{"formula": "YMgGa", "sg": "P-62m", "case": "(0001) surface, ending in Mg3Ga2 over Y3Ga and, on the other side, ending in Y3Ga over Mg3Ga2", "xc": "DFT-r2SCAN", "averaged surface energy E_surf [J/m^2]": 1.42, "mean direction-averaged surface stress (tensile positive) [N/m]": -0.1}